Computed values

Compound, Symmetry, Case, Method, Electron band mass [m_e]
HfZrGe2O8, C2/m, +0.5% uniaxial strain along [010], AM05, 0.33
Al2ZrO5, #63, +1.12% shear strain between [100] and [001], DFT-PBEsol, 1.50
Sc4N3F3, #5, -, DFT-PBEsol, 1.84
CaBaSn2O6, #123, on the lattice of CaPbSn2O6, MS2, 0.22